SiHI2 adsorbate on Si-terminated NbSi2(10-12) bearing 5.2 I atoms nm⁻², cell cross-section 1.53 nm^2 by rev-vdW-DF2 (remark: the surface itself rearranges) -> nearest-neighbor distance from adsorbate Si to surface Si 2.40 Å, maximum I–Si bond distance in the adsorbate 2.49 Å, Si–H bond distance in the adsorbate 1.49 Å
SiH2Cl adsorbed on Ni/Si-terminated NiSi(111) precovered with 8.6 CO per nm², 1.16 nm² cell by rev-vdW-DF2 (remark: the layer rearranges into a higher form than its reference, and a lower one may exist) -> nearest-neighbor distance from adsorbate Si to surface Si 2.37 Å, Si–H bond distance in the adsorbate 1.49 Å, Si–Cl bond distance in the adsorbate 2.07 Å